DFT results

| crystal | space group | case | theory | remark | result |
|---|---|---|---|---|---|
| Au-Ag-Sn compound Au5Ag6Sn | Immm | - | r2SCAN+SOC | - | density of states within about 0.4 eV of the Fermi level 0.279 states/eV per atom |
| YNi2GeP | I4mm | - | v2-sregTM | - | density of states within about 0.4 eV of the Fermi level 0.514 states/eV per atom |
| Sc-Fe-Ga compound ScFe6Ga6 | C2/m | - | DFT (PBEsol) | doubtful: it relaxed to a cell whose proportions differ from the given one's by over 8% | density of states within about 0.4 eV of the Fermi level 0.564 states/eV per atom; spin polarisation near the Fermi level -25.02 %; largest spin moment on one atom 1.863 μB |
| Ag-In-Ga compound AgIn2Ga9 | P4/mmm | v(Ga)⁰ center (site 2 of 4), supercell of 24 atoms | DFT (PBEsol) | - | density of states within about 0.4 eV of the Fermi level 0.395 states/eV per atom |
| Ni8Pd2Co4FeMn | Fmmm | - | DFT (PBEsol) | - | density of states within about 0.4 eV of the Fermi level 1.260 states/eV per atom; spin polarisation near the Fermi level -47.34 %; largest spin moment on one atom 2.848 μB; energy of mixing from FeCo2PdNi4 and MnCo2PdNi4 in the Pmmm structure -1.016 meV/atom |
| rhombohedral perovskite CuLaO3 | - | Pb(Cu) center, 1 in every 8 substituted | BEEF-vdW | - | density of states within about 0.4 eV of the Fermi level 0.280 states/eV per atom |
| Sr2Pt3Al4Ge | P-4m2 | Ga substituting for Ge, 1 in 4 | r2SCAN+SOC | - | density of states within about 0.4 eV of the Fermi level 0.449 states/eV per atom |
| scandium cadmium nitride (Sc25Cd2N27) | I4/mmm | middle impurity pair | DFT (PBEsol) | - | density of states within about 0.4 eV of the Fermi level 0.177 states/eV per atom; interaction energy of the pair (negative for attraction) 0.105 eV |
| Pd3AgZn | C2/m | neutral Ag vacancy, 30-atom cell | r2SCAN meta-GGA | - | density of states within about 0.4 eV of the Fermi level 0.437 states/eV per atom |
| tin telluride (Sn5Te7) | P-3m1 | P(Te) center (site 1 of 4), 1 in every 21 substituted | DFT-LDA | - | density of states within about 0.4 eV of the Fermi level 0.470 states/eV per atom |
| Ag-Sn compound AgSn5 | Fmmm | In(Ag) center, 1 in every 4 substituted | MS1 | - | density of states within about 0.4 eV of the Fermi level 0.466 states/eV per atom |
| Ag2MgTeSe4 | Imma | Cu(Mg) center, 1 in every 4 substituted | r2SCAN meta-GGA | - | density of states within about 0.4 eV of the Fermi level 0.283 states/eV per atom |
| Ca-Mg-Ir compound CaMg4Ir | Pmma | Co(Ir) center, 1 in every 4 substituted | HSE06 hybrid DFT | - | density of states within about 0.4 eV of the Fermi level 0.435 states/eV per atom |
| W4Ta2CN5 | P3m1 | v(W)⁰ center (site 1 of 4), supercell of 48 atoms | TM | - | density of states within about 0.4 eV of the Fermi level 0.316 states/eV per atom |
| SrRhZnIn | R3m | neutral Rh-on-In antisite, 32-atom cell | SOGGA11 | doubtful: the average over energy may be far from the value at the Fermi level itself, and can even change the other way | density of states within about 0.4 eV of the Fermi level 0.602 states/eV per atom |
| W3TaS5Te3 | Pm | Ta(Te)⁰ center (site 2 of 3), supercell of 24 atoms | rVV10 | - | density of states within about 0.4 eV of the Fermi level 0.193 states/eV per atom |
| platinum thallium arsenide (Pt5TlAs) | P4/mmm | - | vdW-DF-C09 | - | density of states within about 0.4 eV of the Fermi level 0.256 states/eV per atom |
| Ca-Ir-Sn compound Ca3IrSn3 | C2/m | - | HSE06 hybrid DFT | - | density of states within about 0.4 eV of the Fermi level 0.336 states/eV per atom |
| Hf4GeC2Bi | P-6m2 | Sb substituting for Ge, 1 in 4 | r2SCAN+D3(BJ)-ATM+SOC | - | density of states within about 0.4 eV of the Fermi level 0.415 states/eV per atom |
| copper antimonide (Cu8Sb) | I4/mmm | H(i)⁰ center, supercell of 27 atoms | r2SCAN meta-GGA | - | density of states within about 0.4 eV of the Fermi level 0.287 states/eV per atom |
| barium tin phosphide (Ba4SnP) | P4/mmm | v(P)⁰ center, supercell of 24 atoms | r2SCAN+SOC | - | density of states within about 0.4 eV of the Fermi level 0.604 states/eV per atom |
| Ti2V2Cu | Fmmm | - | r2SCAN+rVV10 | - | density of states within about 0.4 eV of the Fermi level 1.171 states/eV per atom |
| yttrium copper silicide (YCuSi) | P4/nmm | v(Cu)⁰ center, supercell of 24 atoms | HSE06 hybrid DFT | - | density of states within about 0.4 eV of the Fermi level 0.235 states/eV per atom |
| yttrium germanide (Y5Ge3) | P6_3/mcm | Bi(Y) center (8-fold site), 1 in every 20 substituted | r2SCAN+D3(BJ) | - | density of states within about 0.4 eV of the Fermi level 0.548 states/eV per atom |